First-principles data

According to PET-MAD-S 1.6 (machine-learned potential), the Ti₃Ga₂N (001) surface in P4₁32 (8.5 Å film) has a surface energy of 2.1 J m-2.
According to AM05, FeRhNi₂ in P4/mmm has a density of states N(E) averaged over approximately EF ± 0.4 eV of 1.029 states/eV per atom, a spin polarization near the Fermi level of -13.91 % and a maximum site-projected spin moment of 2.904 Bohr magnetons.
At the PET-OMat-S (machine-learned potential) level, Ti₄Ru₅Sn in P4/mmm shows an isotropic shear modulus μ (Hill approximation) of 101.0 GPa, an E_VRH of 259.4 GPa, a C11 of 365.8 GPa, a C12 of 114.5 GPa, a C13 of 123.7 GPa and a C33 of 351.2 GPa.
At the HSE06 level, the CaAgBi (101̄0) surface in P6₃mc (4.2 Å film) shows an ionisation energy of 4.2 eV.
According to r2SCAN, Ge2CSn3Si2 in Cm has an average nearest-neighbor distance around Ge (CN = 4) of 2.549 Å and an average nearest-neighbor distance around C (CN = 4) of 2.174 Å.
At the MACE-MPA-0 (machine-learned potential) level, ZnHgSSe in Cc shows a B0 of 52 GPa.
At the r2SCAN level, Co3SiGe3 in Cm shows a V/N of 13 Å3/atom.
According to LDA, a (100)-oriented slab of SnAs (about 8 Å thick, with In for the outermost Sn) (remark: doubtful) has a density of states N(E) averaged over approximately EF ± 0.2 eV of 0.385 states/eV per atom.
At the SevenNet-0 (machine-learned potential) level, Ru substituting for Ir (8-fold site) in Ti2FeIr2PdAl2 in P-4m2 (1 in 8) shows a substitution energy E_sub of 0.4 eV.
According to HSE06, the ScZrTiAl (100) surface in P4/nmm (6.2 Å film) has a density of states N(E) averaged over approximately EF ± 0.2 eV of 1.065 states/eV per atom.
At the PBEsol level, the Y₂PtGa₂ (010) surface in C2/m (8.5 Å film) (remark: doubtful: the cells may differ in a second way, such as a distortion that only some of them made, so their differences needn't come from the stated change) shows a surface energy of 1.5 J m-2.
At the WC level, S substituting for C (next to 2 Hf and 4 Ta) in HfTa4C5 in I4/m (1 in 15) shows a density of states N(E) averaged over approximately EF ± 0.4 eV of 0.321 states/eV per atom.
At the HSE06 level, the Ba₂Cu₆P₃ (101̄0) surface in P6̄2m (20.0 Å film) (remark: doubtful: the cells may differ in a second way, such as a distortion that only some of them made, so their differences needn't come from the stated change) shows an E_vac − EF of 2.6 eV.
According to AM05, Zn_Cu (site 2 of 2) in CuBiO₂ in P1̄ (1 in 6) (remark: doubtful: it includes the strain energy of another functional's geometry) has a substitution energy E_sub of 0.1 eV.
According to r2SCAN, Pt_Ni in Mo₇Ni in Im3̄m (1 in 4) has a density of states N(E) averaged over approximately EF ± 0.4 eV of 0.863 states/eV per atom.
According to MACE-MPA-0 (machine-learned potential), the (001) surface of NbRu6Al5 in Immm (6.4 Å film) has a surface energy of 2.2 J m-2.
At the CAM-B3LYP level, Pt_Al (site 2 of 2) in CaAl₂O₄ in P2₁/m (12.5% Pt) (remark: doubtful) shows a calculated largest Eg near the Fermi energy of 5.848 eV.
According to HSE06, the (11-20) surface of La2GaTe in R-3m (8.6 Å film) has a calculated E_gap of 0.0 eV.
According to HSE06, Sn_P (3-fold site) in BaP₃ in C2/m (1 in 24) has a calculated largest Eg near the Fermi energy of 0.698 eV and a calculated E_gap (HOMO-LUMO) of 0.000 eV.
According to r2SCAN, the Ti₃Fe₄Ga (110) surface in P4/mmm (8.2 Å film) (remark: doubtful) has an E_vac − EF of 4.5 eV.
At the r2SCAN-L level, Hᵢ× in Ti₂NbRuAl₄ in Pmmm (32-atom cell, from the pure elements) (remark: doubtful: it includes the strain energy of another functional's geometry) shows an energy of formation of 0.2 eV.
According to r2SCAN-L, HfTa₄VC₄ in P2/m has a density of states N(E) averaged over approximately EF ± 0.4 eV of 0.341 states/eV per atom.
At the HISS level, the Sc₃ZnAl₂ (110) surface in P4/mmm (9.3 Å film) shows a calculated E_gap of 0.0 eV.
According to HSE06, the ZrTi₂V₂N₅ (110) surface in I4/mmm (6.4 Å film) has a density of states N(E) averaged over approximately EF ± 0.2 eV of 0.144 states/eV per atom and a maximum site-projected spin moment of 1.778 Bohr magnetons.
According to MACE-MPA-0 (machine-learned potential), V_Mg× in Mg₂PdGa₈ in P4/mmm (33-atom cell, from the pure elements) has an energy of formation of 0.4 eV.
According to MS-B86bl, Hg_Al (8-fold site) in MnIr₂Al₃ in P4/mmm (1 in 12) has a density of states N(E) averaged over approximately EF ± 0.4 eV of 0.376 states/eV per atom, a spin polarization near the Fermi level of -15.15 %, a net spin magnetization integrated over the cell of 9.674 Bohr magnetons and a maximum site-projected spin moment of 2.530 Bohr magnetons.
According to PBEsol, the (100) surface of AuCuZn2 in Pmmn (11.0 Å film) has a surface energy of 1.1 J m-2.
According to PET-OMat-S (machine-learned potential), Ag₄TiTe₄ in I4̄2m has a V/N of 30 Å3/atom.
According to HSE06, Mo₆CoAg in Pm3̄ has a density of states N(E) averaged over approximately EF ± 0.4 eV of 0.538 states/eV per atom, a spin polarization near the Fermi level of -0.66 % and a maximum site-projected spin moment of 2.362 Bohr magnetons.
At the rev-vdW-DF2 level, the Pd₂Au₅Ag₂ (100) surface in C2/m (8.5 Å film) shows a density of states N(E) averaged over approximately EF ± 0.2 eV of 0.282 states/eV per atom.
According to r2SCAN+SOC, Zr_Ca in CaPd₂Sb in Pnma (1 in 8) (remark: doubtful: it includes the strain energy of another functional's geometry) has a substitution energy E_sub of 0.9 eV.
According to HSE06, Mo substituting for Ga (site 2 of 2) in CaGa4O7 in C2/c (1 in 16) (remark: doubtful: two programs disagree under PBEsol) has a maximum site-projected spin moment of 0.628 Bohr magnetons.